When a sheet of NpOI (No. 129) (2 monolayers) is calculated with rVV10 (remark: doubtful), the DOS near EF (about ±0.2 eV) is 1.279 states/eV per atom and the spin polarization near the Fermi level is 100 %.
When the (10-10) surface of BaPdAg2Ga4 (R-3m) (3.8 Å film) is calculated with DFT-r2SCAN (remark: doubtful), the DOS near EF (about ±0.2 eV) is 0.455 states/eV per atom.
We ran mBEEF on a (11-20)-oriented surface of Ge2Te3 (No. 166) (6.1 Å thick layer) and found that its DOS near EF (about ±0.2 eV) is 0.399 states/eV per atom.
We ran DFT-HSE06 on Mo2AlC (No. 160) and found that its DOS near EF (about ±0.2 eV) is 0.370 states/eV per atom and its avg. Fermi velocity vF is 6.049 10⁵ m/s.
We ran DFT-r2SCAN on a (100)-oriented surface of CaHf2Ir2 (No. 139) (6.6 Å thick layer) and found that its DOS near EF (about ±0.2 eV) is 0.786 states/eV per atom.
When a (010) film of Sc2PtPdGa4 (about 8 Å thick (on the ordered crystal's own axes)) is calculated with DFT-PBEsol, the DOS near EF (about ±0.2 eV) is 0.532 states/eV per atom.
When a (110)-oriented surface of PtAu4Ag4 (No. 139) (12.1 Å thick layer) is calculated with DFT-HSE06, the DOS near EF (about ±0.2 eV) is 0.192 states/eV per atom.
We ran DFT-PBEsol on the (110) surface of HfZrMoZn (P4mm) (11.9 Å film) and found that its DOS near EF (about ±0.2 eV) is 1.000 states/eV per atom.